Task: estimate the r2SCAN result for La₂YIr₉ [R3̄m, no. 166].
Answer: absorptive part of the interband relative permittivity at 0.5 eV 95, absorptive part of the interband relative permittivity at 0.75 eV 61, absorptive part of the interband relative permittivity at 1 eV 49, absorptive part of the interband relative permittivity at 1.25 eV 45, absorptive part of the interband relative permittivity at 1.5 eV 43 and absorptive part of the interband relative permittivity at 2 eV 27

Task: estimate the r2SCAN result for MnNiRuSi [F4̄3m, no. 216].
Answer: absorptive part of the interband relative permittivity at 0.5 eV 28, absorptive part of the interband relative permittivity at 0.75 eV 15, absorptive part of the interband relative permittivity at 1 eV 9.5, absorptive part of the interband relative permittivity at 1.25 eV 10, absorptive part of the interband relative permittivity at 1.5 eV 16 and absorptive part of the interband relative permittivity at 2 eV 21

Task: estimate the r2SCAN result for VW₆Cr [Cmmm, no. 65].
Answer: absorptive part of the interband relative permittivity at 3 eV 20 and absorptive part of the interband relative permittivity at 5 eV 24

Task: estimate the r2SCAN+rVV10 result for Ba₅Se₄Br [Immm, no. 71].
Answer: absorptive part of the interband relative permittivity at 3 eV 0.14 and absorptive part of the interband relative permittivity at 5 eV 3.8

Q: What does r2SCAN give for SrPdP [I41md]?
A: The absorptive part of the interband relative permittivity at 0.5 eV is 28, the absorptive part of the interband relative permittivity at 0.75 eV is 7.5, the absorptive part of the interband relative permittivity at 1 eV is 7.8, the absorptive part of the interband relative permittivity at 1.25 eV is 9.1, the absorptive part of the interband relative permittivity at 1.5 eV is 8.1 and the absorptive part of the interband relative permittivity at 2 eV is 15.

Task: estimate the r2SCAN+rVV10 result for Sr₃Pt₂Bi₄ [C2/m, no. 12].
Answer: absorptive part of the interband relative permittivity at 0.5 eV 24, absorptive part of the interband relative permittivity at 0.75 eV 35, absorptive part of the interband relative permittivity at 1 eV 28, absorptive part of the interband relative permittivity at 1.25 eV 29, absorptive part of the interband relative permittivity at 1.5 eV 21 and absorptive part of the interband relative permittivity at 2 eV 13

Q: What does r2SCAN give for Ca2Cu4Al5 [Fmmm]?
A: The absorptive part of the interband relative permittivity at 0.5 eV is 81, the absorptive part of the interband relative permittivity at 0.75 eV is 41, the absorptive part of the interband relative permittivity at 1 eV is 34, the absorptive part of the interband relative permittivity at 1.25 eV is 29, the absorptive part of the interband relative permittivity at 1.5 eV is 29 and the absorptive part of the interband relative permittivity at 2 eV is 19.

Q: What does r2SCAN give for La₂Pt₄Ge₃Si [P4̄m2, no. 115]?
A: The absorptive part of the interband relative permittivity at 0.5 eV is 58, the absorptive part of the interband relative permittivity at 0.75 eV is 43, the absorptive part of the interband relative permittivity at 1 eV is 26, the absorptive part of the interband relative permittivity at 1.25 eV is 19, the absorptive part of the interband relative permittivity at 1.5 eV is 16 and the absorptive part of the interband relative permittivity at 2 eV is 12.

Q: What does r2SCAN give for NbRhP [P6̄2m, no. 189]?
A: The absorptive part of the interband relative permittivity at 3 eV is 18 and the absorptive part of the interband relative permittivity at 5 eV is 10.

Task: estimate the r2SCAN result for Hf4MoS [C2/m].
Answer: absorptive part of the interband relative permittivity at 3 eV 17 and absorptive part of the interband relative permittivity at 5 eV 10

Q: What does r2SCAN give for Ti₂MnAu [P4/mmm, no. 123]?
A: The absorptive part of the interband relative permittivity at 0.5 eV is 69, the absorptive part of the interband relative permittivity at 0.75 eV is 46, the absorptive part of the interband relative permittivity at 1 eV is 43, the absorptive part of the interband relative permittivity at 1.25 eV is 33, the absorptive part of the interband relative permittivity at 1.5 eV is 25 and the absorptive part of the interband relative permittivity at 2 eV is 15.

Task: estimate the r2SCAN result for Ba₃Ga₂Al₃ [P6₃/mmc, no. 194].
Answer: absorptive part of the interband relative permittivity at 3 eV 14 and absorptive part of the interband relative permittivity at 5 eV 4.7

Q: What does r2SCAN give for Co3Rh2 [Immm]?
A: The absorptive part of the interband relative permittivity at 0.5 eV is 100, the absorptive part of the interband relative permittivity at 0.75 eV is 51, the absorptive part of the interband relative permittivity at 1 eV is 36, the absorptive part of the interband relative permittivity at 1.25 eV is 36, the absorptive part of the interband relative permittivity at 1.5 eV is 33 and the absorptive part of the interband relative permittivity at 2 eV is 30.

Task: estimate the r2SCAN result for GdPd₂Ge₂ [I4/mmm, no. 139].
Answer: absorptive part of the interband relative permittivity at 0.5 eV 44, absorptive part of the interband relative permittivity at 0.75 eV 38, absorptive part of the interband relative permittivity at 1 eV 24, absorptive part of the interband relative permittivity at 1.25 eV 17, absorptive part of the interband relative permittivity at 1.5 eV 15 and absorptive part of the interband relative permittivity at 2 eV 8.9

Task: estimate the r2SCAN result for Ta₃NiB₃ [Cmcm, no. 63].
Answer: absorptive part of the interband relative permittivity at 0.5 eV 63, absorptive part of the interband relative permittivity at 0.75 eV 40, absorptive part of the interband relative permittivity at 1 eV 28, absorptive part of the interband relative permittivity at 1.25 eV 25, absorptive part of the interband relative permittivity at 1.5 eV 22 and absorptive part of the interband relative permittivity at 2 eV 19

Task: estimate the r2SCAN+rVV10 result for Bi₃Te [Pmmn, no. 59].
Answer: absorptive part of the interband relative permittivity at 0.5 eV 35, absorptive part of the interband relative permittivity at 0.75 eV 41, absorptive part of the interband relative permittivity at 1 eV 33, absorptive part of the interband relative permittivity at 1.25 eV 25, absorptive part of the interband relative permittivity at 1.5 eV 16 and absorptive part of the interband relative permittivity at 2 eV 6.4